Calculated properties

SrHf0.75Ti0.25O3/KTaO3 grown on SrZrO3(001) by a dielectric-dependent hybrid + SOC (remark: this method failed a lab check: barrier for electrons) => electron barrier from the first layer into the second -0.979 eV
ZnMgS (Zn fraction 0.25)/ZnSSe (Se fraction 0.8125) grown on Zn0.25Mg0.75S(001) by HSE06 + SOC => electron barrier from the first layer into the second -0.336 eV, hole barrier from the first layer into the second -1.331 eV, calculated first layer's gap 4.131 eV, calculated second layer's gap 2.464 eV
LaAl0.25Sc0.75O3/CaSnO3 on SrTiO3(001) by a dielectric-dependent hybrid + SOC (remark: this method failed a lab check: barrier for electrons) => electron barrier from the first layer into the second -1.980 eV
AlGaSb (Al fraction 0.25)/InAs grown on GaSb(110) by HSE06 + SOC => electron barrier from the first layer into the second -1.133 eV, hole barrier from the first layer into the second 0.500 eV, calculated first layer's gap 0.886 eV, calculated second layer's gap 0.253 eV